DFT results

DFT (r2SCAN) gives nickel disilicide [Fm-3m] (cubic fluorite phase, [100] tensile loading, zero lateral and shear stresses) (remark: past the first instability in r2SCAN) a min. Si-Si distance at max. stress (neighbors defined at zero strain) of 2.4 Å, a maximum Si-Si distance at maximum stress among pairs that are neighbors at zero strain of 4.37 Å, a min. Ni-Si distance at max. stress (neighbors defined at zero strain) of 2.77 Å and a longest Ni-Si distance at maximum stress among pairs that are neighbours in the undeformed lattice of 2.77 Å.

DFT (r2SCAN) predicts that silicon [P63/mmc] (hexagonal-diamond structure, in shear on (0001) along [2-1-10], other stresses relaxed) has a min. Si-Si distance at max. stress (neighbors defined at zero strain) of 2.31 Å and a maximum Si-Si distance at maximum stress among pairs that are neighbors at zero strain of 2.41 Å.